* InCrFBrCl in Pmmm, 1 + 1 superlattice: r²SCAN net spin moment 0.80 μB/atom
* CrSCl, sheet, two layers, parallel, Cl over Cl: TM net spin moment 1.00 μB/atom
* Co₄NiAg in Amm2: GGA-PBEsol net spin moment 1.21 μB/atom
* MgZrCo₂Ni₂ in Imm2, 1 + 1 superlattice: LDA net spin moment 0.19 μB/atom
* TiNbCo₄ in F-43m, 1 + 1 superlattice: vdW-DF-cx net spin moment 0.17 μB/atom
* RuCo in Pmma: r²SCAN net spin moment 0.78 μB/atom
* MnS₂ in P6₃/mmc: rev-vdW-DF2 net spin moment 0.34 μB/atom
* AmI₃ in P6₃/m: HISS net spin moment 1.50 μB/atom
* CsTbS2 in R-3m: HSE net spin moment 1.50 μB/atom
* CaFe₂Ni₃ in P6/mmm: OFR2 net spin moment 1.22 μB/atom
* IrFe2Co2Ni in P21, 2 + 2 superlattice: GGA-PBEsol (remark: doubtful) net spin moment 1.34 μB/atom
* Cr2Co2SiGe in P-3m1, 4 + 4 superlattice: LAK net spin moment 1.08 μB/atom